Formula & Space group & Case & Theory & Remark & Mean electron effective mass [electron masses] & experiment \\
\hline
monoclinic Zr3Mg2O8 & C2/m & - & DFT-PBEsol & doubtful & 1.27 & - \\
orthorhombic WO3 & Pbcn & uniaxial [001] strain of +2.4% & DFT-r2SCAN & doubtful & 0.46 & unstrained WO3 (P21/c): electron mass 0.9 m_e (298 K, approximate value) \\